Computed values

SiHCl3* on Si-terminated CoSi2(111) precovered by CO* at 3.6 nm⁻², cell cross-section 1.12 nm^2 by rev-vdW-DF2 → Cl-Si bond length of the adsorbed species 2.05 Å, Si-H bond length of the adsorbed species 1.48 Å
adsorbed SiHCl2 on the Si-terminated (111) surface of C54-phase TiSi2 at a CH3 precoverage of 10.3 nm⁻², cell cross-section 1.36 nm^2 by rev-vdW-DF2 (remark: the surface itself rearranges; includes a transfer of charge that depends on the cell, and is probably overstated; the layer has a lower arrangement that the search missed; may include a further rebuilding of the surface) → Cl-Si bond length of the adsorbed species 2.15 Å, Si-H bond length of the adsorbed species 1.52 Å
SiHCl3 adsorbed on Si-terminated IrSi(011) (axes b < a < c) precovered with 2.5 CH2CHCH2 per nm², 1.57 nm² cell by rev-vdW-DF2 → Cl-Si bond length of the adsorbed species 2.05 Å, Si-H bond length of the adsorbed species 1.48 Å